Calculated properties

r²SCAN gives CaNb3O6 (Immm) a formation energy per atom of -2.9 eV per atom. HSE predicts that Cd4TeSeS2 (#121) has a formation energy per atom of -0.7 eV per atom. r²SCAN predicts that the (10-11) surface of In6Si2O7 (#147) (remark: perhaps lowered by a distortion) has a surface energy γ of 0.2 J/m2. HSE gives ZnInON (Pca21) a calculated E_g^dir of 1.34 eV. HSE predicts that NiVO4 (C2/c) has a calculated energy gap of 2.0 eV. r²SCAN gives Cu2CdSiSe4 (#121) an incompressibility of 67 GPa. strained cells' levels (r²SCAN, without spin-orbit coupling) predicts that Li2SnS3 (#9) has a valence-band deformation potential of 1.8 eV. strained cells' levels (r²SCAN, without spin-orbit coupling) predicts that KSb3O4Cl2 (Amm2) has a deformation potential Ξ of the conduction band of 4.9 eV.